First-principles data

compound  symmetry  system  method  remark  surface energy σ [J/m^2]
Pd3Ag4  Immm  (010) surface, 9.9 Å film  HSE06  doubtful: it includes the strain energy of another functional's geometry  1.16